With DFT-PBE, we obtain for SnCuPF in P4/mmm a bulk modulus of 66 GPa.